| Compound | Symmetry | System | Functional | Remark | Result |
|---|---|---|---|---|---|
| gas-phase ligand-exchange reaction SnH3Cl + SiH4 → SnH4 + SiH3Cl | - | - | ωB97X-D3(BJ) | - | reacting Sn-Cl bond length in reactant 1 2.32 angstrom; Sn–Cl Mayer bond order in the first reactant (reacting bond) 0.94; Hirshfeld partial charge on the Sn atom of the first reactant 0.45 e; separation between the Si and H atoms of the second reactant's reacting bond 1.48 angstrom; MBO(Si–H) for the reacting bond in the second reactant 0.96; Hirshfeld charge on Si in the second reactant 0.29 e |
| ditantalum nitride (Ta2N) | P-31m | Fe at the Ta position | r²SCAN | not checked against measurements | defect formation energy of dissolved Fe, chemical potentials fixed by bulk Fe and bulk Ta 1.98 eV |
| polar orthorhombic (Pca21) ZrO2 with Sc on 6.25% of the cation sites and W on 3.12% of the cation sites | - | stress-free, one quasi-random Zr29Sc2WO64 cell, single domain, axis 1 the long one and 3 along the polarization as counted from fluorite | LDA | not checked against measurements | C44 85 GPa; C55 90 GPa; C66 127 GPa |
| Rh(111)/Pca2_1-Hf0.5Zr0.5O2(111)/Rh(111) junction in short circuit | - | 6 cation planes thick, ordered alloy, fcc Rh strained to fit the film, abrupt single-domain model, polarization counted from cubic fluorite, with 1/2 F added for each outermost cation at its top interface, polarized toward the top interface | r2SCAN+rVV10 | not checked against measurements; rough, as the potential in the film isn't linear; the film became distorted at an interface | electric flux density at the center of the film 40.6 μC/cm² |